First-principles data

compound	symmetry	method	result
Fe₂NiPb	P4/mmm	MS1	electronic DOS in a window of about ±0.2 eV centered on the Fermi energy 0.792 states/eV per atom; Fermi-surface average of vF 3.348 10⁵ m/s; spin polarization around the Fermi energy -40.69 %; largest atomic spin magnetic moment 2.710 Bohr magnetons
CrCo2CuN	P4/mmm	r2SCAN	electronic DOS in a window of about ±0.2 eV centered on the Fermi energy 0.651 states/eV per atom; spin polarization around the Fermi energy -21.12 %; largest atomic spin magnetic moment 2.596 Bohr magnetons